C18H12F4MnN2O6(1 -1 0) (P-1, no. 2), outermost layer H (out of CH), subsurface N, C (out of CF), H, C, C, H, C (out of CO2), C, a half-occupied layer of H and 2 H, from the bulk band edges / DFT-HSE06 / electron affinity: 3.51 eV
IGZO (P2/m, no. 10), vacancy–magnesium defect pair (v_Zn–Mg_Zn), an ordered alloy / DFT-HSE06 (remark: the host may rearrange around Mg_Zn–v_Zn(+1); a lower state of Mg_Zn–v_Zn(+1) may be missing; the host may rearrange around v_Zn(+1); a lower state of v_Zn(+1) may be missing) / binding energy (positive if they attract) (Fermi level at the valence band's top): 0.06 eV